First-principles data

With r²SCAN, we obtain for Hg3AsS4Cl (P6_3mc) a band centre from the valence band top (filled shells, S 3p) of -2.54 eV, an electrons per atom (filled shells, Cl 3p) of 5.7 and a band centre from the valence band top (filled shells, Cl 3p) of -1.87 eV.
Calculations on Sr3ZnGe3 (C2/m) with r²SCAN yield a states at the Fermi level of 0.14 per eV per atom.
Calculations on NaNi2RuO6 (R3) with r2SCAN+U yield a volume of 10.3 Å³/atom.
Calculations on Pd8AuGe2 (Immm) with r²SCAN yield an electrons per atom (filled shells, Pd 4d) of 9.3, a band centre from the Fermi level (filled shells, Pd 4d) of -2.73 eV, an electrons per atom (filled shells, Au 5d) of 9.7, a band centre from the Fermi level (filled shells, Au 5d) of -4.19 eV, an electrons per atom (filled shells, Ge 4s) of 1.4 and a band centre from the Fermi level (filled shells, Ge 4s) of -9.40 eV.
With r2SCAN+rVV10, we obtain for Ru(HF2)F4 (P-1) a volume of 11.6 Å³/atom.
With r²SCAN, we obtain for Ho2NiAs2 (P6_3/mmc) an interband ε2 (0.5 eV) of 1.7, an interband ε2 (0.75 eV) of 7.7, an interband ε2 (1 eV) of 15, an interband ε2 (1.25 eV) of 24, an interband ε2 (1.5 eV) of 17 and an interband ε2 (2 eV) of 9.2.
With HSE06, we obtain for CaZrO3 (calcium zirconium trioxide) (Pbam) a calculated least direct gap of 5.33 eV and a calculated band gap with spin-orbit coupling of 5.33 eV.
Calculations on La2ScNi3Ge4 (P-4m2) with r²SCAN yield a reflectance (450 nm) of 45 %, a reflectance (550 nm) of 44 %, a reflectance (633 nm) of 46 % and a reflectance (650 nm) of 47 %.
Calculations on YTiRh2 (P4/mmm) with r²SCAN yield a reflectance (450 nm) of 46 %, a reflectance (550 nm) of 51 %, a reflectance (633 nm) of 47 % and a reflectance (650 nm) of 48 %.
Calculations on GaVI4 (P2/m) with r2SCAN+U+rVV10 yield a volume of 33.4 Å³/atom.
Calculations on CaAg2SnS4 (I-42m) with r2SCAN+rVV10 yield a calculated least direct gap with spin-orbit coupling of 1.40 eV.
With r²SCAN, we obtain for Na4MnSn3S8 (R-3m) a volume of 21.0 Å³/atom.
With r²SCAN, we obtain for La2NiGa10 (I4/mmm) a states at the Fermi level of 0.23 per eV per atom.
With r²SCAN, we obtain for the 193Ir Mössbauer resonance in CrIrBe4 (F-43m) an isomer shift against Ir metal (Ir) of 0.19 mm/s and a quadrupole splitting (Ir) of 0.00 mm/s.
Calculations on C6H12O (Pc) with r²SCAN yield a r2SCAN gap without the coupling of 6.03 eV.
Calculations on ScTe5 (Cm) with r2SCAN+rVV10 yield an energy of formation of -0.50 eV/atom.
With r²SCAN, we obtain for Ta2Ru3Si2 (R3m) a gap slope with pressure of -4.1 meV/GPa, a calculated gap slope with log volume of 1.03 eV, a calculated least direct gap slope with log volume of 1.94 eV and a hydrostatic bulk modulus of 249 GPa.
With r²SCAN, we obtain for La2Ag2O2SeS (P4mm) a distance to the next valence band of 0.00 eV.
Calculations on BiTiS2 (R-3m) with r²SCAN yield a bulk modulus of 73 GPa.
Calculations on CaCo6Ga6 (Immm) with r²SCAN yield a plasma frequency of 3.88 eV, a rms Fermi velocity of 4.40 ×10⁵ m/s, a resistivity times mean free path of 16.2 ×10⁻¹⁶ Ω m², a lowest plasma frequency of 3.18 eV, a highest plasma frequency of 4.65 eV and a resistivity times mean free path along best axis of 11.6 ×10⁻¹⁶ Ω m².
Calculations on Mg2Ni3Rh (P6_3/mmc) with r²SCAN yield an absorption of a small sphere in water (400 to 700 nm) of 16 μm²/μm³ and an absorption of a small sphere in water (700 to 1350 nm) of 4.4 μm²/μm³.
With r²SCAN, we obtain for ordered NbW0.2Mo0.8 (P4/mmm) a mean Bader basin volume (Nb) of 14.9 Å³, a mean Bader basin volume (W) of 19.4 Å³ and a mean Bader basin volume (Mo) of 18.2 Å³.
Calculations on B2CS (I-42d) with r²SCAN yield a mean Bader charge (B) of 1.78 e, a mean Bader charge (C) of -2.30 e and a mean Bader charge (S) of -1.26 e.
With r²SCAN, we obtain for La2TiIr3P4 (P-4m2) a permittivity at 633 nm (ε1) of 7.3 and a permittivity at 633 nm (ε2) of 13.